Computed values

Task: estimate the MACE-MPA-0 (machine-learned potential) result for ruthenium substituting for platinum (11-fold site) in trigonal Ge1 Pt2 [P31m, #157] (1 out of 18).
Answer: ΔE_sub 0.7 eV